When atomic Cl adsorbed on fluorinated rutile GeO2(110), with 5.6 terminal F and 5.6 bridging F per nm² (coverage 0.93 per nm²) is calculated with r²SCAN+rVV10, the shortest nonbonded Cl···F distance between adsorbate Cl and surface F is 2.79 angstrom.